Crystal  Symmetry  Functional  Result
C12H14Br2CdN2  P21/c  r²SCAN + SOC  valence-band spin splitting 0.00 meV; α (VB spin splitting) 0.00 eV Å; spin-orbit-induced spin splitting in the conduction band 0.00 meV; linear spin-splitting coefficient of the conduction band 0.00 eV Å
Ag2MnAlTe4  I-4  r²SCAN+rVV10  stiffness matrix element C16 0.0 GPa